Computed values

compound & space group & functional & energy of mixing from KRhSe2 and KRhTe2 in the R-3m structure [meV/atom] \\
\hline
RhKTeSe & R3m & RPA@r2SCAN & 9.118 \\